- TlZr2AsSe2 (P-6m2): r2SCAN+rVV10 V/N 24.2 Å³ per atom
- Cs₅BiTaO₃ (Cmc2₁): r2SCAN+rVV10 V/N 43.0 Å³ per atom
- Sr₇Sn₂₃Sb₂O₃₂ (P1): HSE06 V/N 18.9 Å³ per atom
- NdCrB4 (Pbam): r²SCAN V/N 10.5 Å³ per atom